Calculated properties

vacancy-compensated B-doped HfO2 in the antipolar Pbca structure, 6.25% B on cation sites, 1.56% V_O on O sites, stress-free, one quasi-random Hf30B2O63 cell
functional: DFT (PBEsol)
remark: not checked against measurements
min(apc, bpc, cpc): 5.025 Å
pseudocubic lattice parameter bpc, with apc ≤ bpc ≤ cpc: 5.028 Å
pseudocubic long-axis length: 5.201 Å

tetragonal ZrO2 (P42/nmc) whose cation sites are 12.5% Al and 6.25% Ti and whose O sites are 3.12% vacant for charge compensation, stress-free, one quasi-random Zr26Al4Ti2O62 cell
functional: r2SCAN+rVV10
remark: not checked against measurements
min(apc, bpc, cpc): 5.037 Å
pseudocubic lattice parameter bpc, with apc ≤ bpc ≤ cpc: 5.055 Å
pseudocubic long-axis length: 5.206 Å

vacancy-compensated Mn-doped Hf0.5Zr0.5O2 in the antipolar Pbca structure, 6.25% Mn on cation sites, 3.12% V_O on O sites, stress-free, one quasi-random Hf15Zr15Mn2O62 cell
functional: DFT (PBEsol)
remark: not checked against measurements
min(apc, bpc, cpc): 4.998 Å
pseudocubic lattice parameter bpc, with apc ≤ bpc ≤ cpc: 5.081 Å
pseudocubic long-axis length: 5.227 Å

nonpolar orthorhombic Pbcn HfO2 co-doped with 6.25 cat.% Al and 3.12 cat.% Ti and charge-compensated by vacancies on 1.56% of the oxygen sites, stress-free, one quasi-random Hf29Al2TiO63 cell
functional: r2SCAN+rVV10
remark: not checked against measurements
min(apc, bpc, cpc): 4.884 Å
pseudocubic lattice parameter bpc, with apc ≤ bpc ≤ cpc: 5.158 Å
pseudocubic long-axis length: 5.645 Å

monoclinic (P21/c) HfO2 with Sc on 6.25% of the cation sites and W on 3.12% of the cation sites, stress-free, one quasi-random Hf29Sc2WO64 cell
functional: hybrid DFT (HSE06)
remark: not checked against measurements
min(apc, bpc, cpc): 5.119 Å
pseudocubic lattice parameter bpc, with apc ≤ bpc ≤ cpc: 5.164 Å
pseudocubic long-axis length: 5.299 Å

vacancy-compensated B-doped ZrO2 in the antipolar Pbca structure, 12.5% B on cation sites, 3.12% V_O on O sites, stress-free, one quasi-random Zr28B4O62 cell
functional: DFT-LDA
remark: not checked against measurements
min(apc, bpc, cpc): 4.991 Å
pseudocubic lattice parameter bpc, with apc ≤ bpc ≤ cpc: 5.060 Å
pseudocubic long-axis length: 5.170 Å

t-phase Hf0.5Zr0.5O2 (P42/nmc) with 12.5% Sc (cation-site basis) and 3.12% compensating O vacancies (O-site basis), clamped to the polar phase's (111) plane at -2% biaxial strain, in its own lowest orientation, one quasi-random Hf14Zr14Sc4O62 cell
functional: DFT (PBEsol)
remark: not checked against measurements
min(apc, bpc, cpc): 5.044 Å
pseudocubic lattice parameter bpc, with apc ≤ bpc ≤ cpc: 5.047 Å
pseudocubic long-axis length: 5.116 Å

tetragonal (P42/nmc) ZrO2 co-doped with 12.5 at.% Al and 6.25 at.% Mo (cation basis), stress-free, one quasi-random Zr26Al4Mo2O64 cell
functional: DFT (PBEsol)
remark: not checked against measurements; the tetragonal cell is distorted, and is tetragonal only on average
min(apc, bpc, cpc): 5.029 Å
pseudocubic lattice parameter bpc, with apc ≤ bpc ≤ cpc: 5.045 Å
pseudocubic long-axis length: 5.208 Å

La-Ta co-doped m-Hf0.5Zr0.5O2 (P21/c), 3.12 cat% La and 3.12 cat% Ta, stress-free, one quasi-random Hf15Zr15LaTaO64 cell
functional: DFT (r2SCAN)
remark: not checked against measurements
min(apc, bpc, cpc): 5.150 Å
pseudocubic lattice parameter bpc, with apc ≤ bpc ≤ cpc: 5.217 Å
pseudocubic long-axis length: 5.321 Å

Y-Ta co-doped m-HfO2 (P21/c), 6.25 cat% Y and 6.25 cat% Ta, stress-free, one quasi-random Hf28Y2Ta2O64 cell
functional: DFT (PBEsol)
remark: not checked against measurements
min(apc, bpc, cpc): 5.109 Å
pseudocubic lattice parameter bpc, with apc ≤ bpc ≤ cpc: 5.184 Å
pseudocubic long-axis length: 5.279 Å

P21/c monoclinic HfO2 doped with Si on 12.5% of cation sites, dopants filling adjacent cation planes in turn, planes normal to b of the polar phase, stress-free, Hf28Si4O64 cell
functional: DFT (PBEsol)
remark: not checked against measurements; the monoclinic phase is strongly distorted
min(apc, bpc, cpc): 5.010 Å
pseudocubic lattice parameter bpc, with apc ≤ bpc ≤ cpc: 5.076 Å
pseudocubic long-axis length: 5.314 Å

monoclinic (P21/c) HfO2 with Sc on 6.25% of the cation sites, compensating vacancies on 1.56% of the O sites and uncompensated vacancies on 1.56% of the O sites, stress-free, one quasi-random Hf30Sc2O62 cell
functional: DFT (PBEsol)
remark: not checked against measurements
min(apc, bpc, cpc): 5.099 Å
pseudocubic lattice parameter bpc, with apc ≤ bpc ≤ cpc: 5.166 Å
pseudocubic long-axis length: 5.265 Å

tetragonal (P42/nmc) Hf0.5Zr0.5O2 with Mg on 3.12% of the cation sites and compensating vacancies on 1.56% of the O sites, clamped to the polar phase's (111) plane at -2% biaxial strain, in its own lowest orientation, one quasi-random Zr16Hf15MgO63 cell
functional: DFT (PBEsol)
remark: not checked against measurements; the tetragonal cell is distorted, and is tetragonal only on average
min(apc, bpc, cpc): 5.064 Å
pseudocubic lattice parameter bpc, with apc ≤ bpc ≤ cpc: 5.068 Å
pseudocubic long-axis length: 5.197 Å

polar orthorhombic (Pca21) HfO2 with Si on 6.25% of the cation sites, clamped to the polar phase's (001) plane at +2% biaxial strain, in its own lowest orientation, one quasi-random Hf30Si2O64 cell
functional: DFT (PBEsol)
remark: not checked against measurements
min(apc, bpc, cpc): 4.934 Å
pseudocubic lattice parameter bpc, with apc ≤ bpc ≤ cpc: 5.087 Å
pseudocubic long-axis length: 5.370 Å

vacancy-compensated Sr-doped ZrO2 in the antipolar Pbca structure, 3.12% Sr on cation sites, 1.56% V_O on O sites, clamped to the polar phase's (111) plane at 0% biaxial strain, in its own lowest orientation, one quasi-random Zr31SrO63 cell
functional: DFT-LDA
remark: not checked against measurements
min(apc, bpc, cpc): 5.006 Å
pseudocubic lattice parameter bpc, with apc ≤ bpc ≤ cpc: 5.058 Å
pseudocubic long-axis length: 5.224 Å

polar orthorhombic (Pca21) HfO2 with Ca on 3.12% of the cation sites and compensating vacancies on 1.56% of the O sites, clamped to the polar phase's (111) plane at -1% biaxial strain, in its own lowest orientation, one quasi-random Hf31CaO63 cell
functional: DFT (PBEsol)
remark: not checked against measurements
min(apc, bpc, cpc): 5.006 Å
pseudocubic lattice parameter bpc, with apc ≤ bpc ≤ cpc: 5.046 Å
pseudocubic long-axis length: 5.209 Å

Pca2₁ ZrO2 with 6.25% Gd on cation sites, compensated by vacancies on 1.56% of O sites, clamped to the polar phase's (001) plane at 0% biaxial strain, in its own lowest orientation, one quasi-random Zr30Gd2O63 cell
functional: DFT (PBEsol)
remark: not checked against measurements
min(apc, bpc, cpc): 5.077 Å
pseudocubic lattice parameter bpc, with apc ≤ bpc ≤ cpc: 5.112 Å
pseudocubic long-axis length: 5.262 Å

non-polar orthorhombic (Pbcn) HfO2 with Zr on 50% of the cation sites, with the dopants filling adjacent cation planes in turn, normal to the polar phase's a axis, stress-free, Hf16Zr16O64 cell
functional: DFT-LDA
min(apc, bpc, cpc): 4.941 Å
pseudocubic lattice parameter bpc, with apc ≤ bpc ≤ cpc: 5.136 Å
pseudocubic long-axis length: 5.594 Å

vacancy-compensated Sc-doped Hf0.5Zr0.5O2 in the antipolar Pbca structure, 6.25% Sc on cation sites, 1.56% V_O on O sites, clamped to the polar phase's (111) plane at +2% biaxial strain, in its own lowest orientation, one quasi-random Hf15Zr15Sc2O63 cell
functional: r2SCAN+rVV10
remark: not checked against measurements
min(apc, bpc, cpc): 5.062 Å
pseudocubic lattice parameter bpc, with apc ≤ bpc ≤ cpc: 5.122 Å
pseudocubic long-axis length: 5.269 Å

vacancy-compensated In-doped Hf0.5Zr0.5O2 (monoclinic, P21/c) with 12.5% In on cation sites and 3.12% vacancies on O sites, stress-free, one quasi-random Hf14Zr14In4O62 cell
functional: DFT-LDA
remark: not checked against measurements
min(apc, bpc, cpc): 5.103 Å
pseudocubic lattice parameter bpc, with apc ≤ bpc ≤ cpc: 5.144 Å
pseudocubic long-axis length: 5.258 Å

t-phase Hf0.5Zr0.5O2 (P42/nmc) with 12.5% Y (cation-site basis) and 3.12% compensating O vacancies (O-site basis), clamped to the polar phase's (111) plane at 0% biaxial strain, in its own lowest orientation, one quasi-random Hf14Zr14Y4O62 cell
functional: DFT (r2SCAN)
remark: not checked against measurements; the tetragonal cell is distorted, and is tetragonal only on average
min(apc, bpc, cpc): 5.136 Å
pseudocubic lattice parameter bpc, with apc ≤ bpc ≤ cpc: 5.142 Å
pseudocubic long-axis length: 5.170 Å

tetragonal (P42/nmc) ZrO2 co-doped with 3.12 at.% Ga and 3.12 at.% Ta (cation basis), stress-free, one quasi-random Zr30GaTaO64 cell
functional: DFT-LDA
remark: not checked against measurements
min(apc, bpc, cpc): 5.022 Å
pseudocubic lattice parameter bpc, with apc ≤ bpc ≤ cpc: 5.028 Å
pseudocubic long-axis length: 5.110 Å

tetragonal (P42/nmc) ZrO2 co-doped with 6.25 at.% Y and 6.25 at.% Ta (cation basis), clamped to the polar phase's (001) plane at -2% biaxial strain, in its own lowest orientation, one quasi-random Zr28Y2Ta2O64 cell
functional: DFT (PBEsol)
remark: not checked against measurements
min(apc, bpc, cpc): 4.957 Å
pseudocubic lattice parameter bpc, with apc ≤ bpc ≤ cpc: 5.155 Å
pseudocubic long-axis length: 5.186 Å

antipolar orthorhombic (Pbca) ZrO2 with La on 12.5% of the cation sites and compensating vacancies on 3.12% of the O sites, with the dopants filling adjacent cation planes in turn, normal to the polar phase's b axis, stress-free, Zr28La4O62 cell
functional: r2SCAN+rVV10
remark: not checked against measurements
min(apc, bpc, cpc): 5.121 Å
pseudocubic lattice parameter bpc, with apc ≤ bpc ≤ cpc: 5.164 Å
pseudocubic long-axis length: 5.296 Å